First-principles data

HSE run on GaAl3P4 (space group P-43m), substitutional gadolinium on the gallium site, ordered phase of the alloy finished: shortest Gd–P separation, defect charge 0 = 2.65 Å, magnitude of the Gd displacement from its lattice site for defect charge 0 = 0.04 Å